compound & space group & case & theory & remark & result \\
\hline
VRh$_{3}$ & P6$_{3}$/mmc & (0001) surface, 12.8 Å film & DFT (r2SCAN) & - & nearest-neighbor distance averaged over all atoms 2.558 angstrom; slab thickness d between the centres of the outermost atoms 10.65 angstrom; separation of the closest pair of atoms 2.495 angstrom \\
Nb$_{14}$MoIn & P4/mmm & neutral missing Nb atom (site 1 of 5), 32-atom cell, from the pure elements & DFT (r2SCAN) & - & formation energy 2.5 eV \\
CdI$_{3}$ & C2 & substitutional Br on the I site (site 2 of 4), 1 in 36 & r2SCAN+D3(BJ) & doubtful: it includes the strain energy of another functional's geometry & substitution energy 0.1 eV \\
Sc2C & P-3m1 & La substituting for Sc, 1 in 18 & DFT (r2SCAN) & - & near-Fermi-level density of states (DOS, window half-width ≈ 0.4 eV) 0.753 states/eV per atom \\
CdRhF6 & R-3 & neutral Rh interstitial, 32-atom cell, from the pure elements & DFT (r2SCAN) & - & formation energy -0.7 eV \\
Ni2Ge & P63/mmc & As substituting for Ni (11-fold site), 1 in 24 & DFT-PBEsol & - & a 4.003 angstrom; lattice parameter c 5.055 angstrom; doped-site bond distance d$_{avg}$, averaged over the 11 nearest neighbours 2.558 angstrom; ΔV$_{atom}$/V$_{atom}$ 2.394 % \\
KBPO$_{4}$F & Cc & neutral missing P atom, 48-atom cell & GW (G0W0 from r2SCAN) & - & theoretical gap between the highest occupied and lowest unoccupied levels 4.265 eV \\
Sc$_{4}$C$_{2}$SSe & P$\bar{6}$m2 & - & r2SCAN+SOC & - & theoretical energy gap 0.0 eV \\
Sr$_{5}$Cu$_{2}$O$_{8}$ & I4/mmm & - & hybrid DFT (HSE06) & - & theoretical max. energy gap near E$_{F}$ 2.029 eV; theoretical gap between the highest occupied and lowest unoccupied levels 2.029 eV \\
NaIBr$_{2}$ & P6$_{3}$/mmc & (11$\bar{2}$0) surface, 11.5 Å film & DFT (LDA) & - & theoretical energy gap 1.1 eV \\
Hf$_{2}$Ni$_{3}$CuAl$_{2}$ & P3m1 & - & DFT (r2SCAN) & - & near-Fermi-level density of states (DOS, window half-width ≈ 0.2 eV) 0.353 states/eV per atom \\
Co2AuSe4 & I41/amd & Te substituting for Se, 1 in 16 & DFT (r2SCAN) & - & near-Fermi-level density of states (DOS, window half-width ≈ 0.4 eV) 0.401 states/eV per atom \\
Ir$_{7}$Zn & Fm$\bar{3}$m & neutral missing Ir atom (next to 10 Ir and 2 Zn), 32-atom cell, Zn-rich & DFT (r2SCAN) & doubtful & formation energy 1.8 eV \\
La$_{2}$Ir & P$\bar{3}$m1 & (10$\bar{1}$0) surface, 14.6 Å film & hybrid DFT (HSE06) & - & near-Fermi-level density of states (DOS, window half-width ≈ 0.2 eV) 0.808 states/eV per atom \\
IrSn$_{2}$ & Fm$\bar{3}$m & (311) surface, 3.8 Å film & r2SCAN+SOC & - & near-Fermi-level density of states (DOS, window half-width ≈ 0.2 eV) 0.610 states/eV per atom \\
half-Heusler HfRhAs & - & (110) surface, 8.5 Å film & hybrid DFT (HSE06) & - & valence band maximum below the vacuum level 3.9 eV \\
LaScNi$_{4}$ & F$\bar{4}$3m & neutral missing La atom, 24-atom cell, from the pure elements & hybrid DFT (HSE06) & doubtful: it includes the strain energy of another functional's geometry & formation energy -0.2 eV \\
Mg4SeSTe2 & I-4 & - & PET-OMat-S (machine-learned potential) & - & transverse wave speed c$_{T}$ in a polycrystalline solid 2.043 km s⁻¹; Debye temperature derived from elastic moduli 221.6 K \\
KPbP & P6$_{3}$mc & neutral K-on-Pb antisite defect, 24-atom cell & BLYP & - & total spin magnetic moment of the cell 0.985 μB; maximum site-projected spin moment 0.151 μB \\
CsCoC$_{4}$O$_{4}$ & I$\bar{4}$ & - & HISS & - & theoretical max. energy gap near E$_{F}$ 5.563 eV; theoretical gap between the highest occupied and lowest unoccupied levels 5.563 eV \\
PdAu$_{7}$Ag$_{4}$ & P$\bar{1}$ & neutral Pd-on-Ag antisite defect (next to 3 Ag, 8 Au and 1 Pd), 24-atom cell, from the pure elements & DFT (r2SCAN) & - & formation energy -0.1 eV \\
indium antimonide (InSb) & Cmcm & substitutional Mn on the In site (site 1 of 2), 8.33% Mn & DFT (r2SCAN) & - & near-Fermi-level density of states (DOS, window half-width ≈ 0.4 eV) 0.366 states/eV per atom; spin polarisation of the electronic states near the Fermi level -0.68 %; total spin magnetic moment of the cell 4.67 μB; maximum site-projected spin moment 4.635 μB \\
Na$_{2}$Pb$_{2}$S$_{3}$ & C2/m & - & DFT (r2SCAN) & - & V/N 29 Å3/atom \\
Co$_{3}$Al$_{3}$Si & R$\bar{3}$m & neutral Si-on-Co antisite defect, 28-atom cell & DFT-PBEsol & - & near-Fermi-level density of states (DOS, window half-width ≈ 0.4 eV) 0.552 states/eV per atom; spin polarisation of the electronic states near the Fermi level -0.36 %; total spin magnetic moment of the cell 0.821 μB; maximum site-projected spin moment 0.132 μB \\